HSE06 on r2SCAN geometries run on Si in Fd-3m, no. 227, ordered alloy with carbon at a site fraction x = 1/32 on the silicon sublattice, electrically neutral I-43m cell of Si31C, shear loading along [11-2] on (111), fully relaxed apart from the imposed shear (remark: on a coarse k-mesh that may miss the band edges) finished: Eg at the highest stress reached in r2SCAN (highest filled to lowest empty state, 0 if the impurity supplies carriers) = 0.00 eV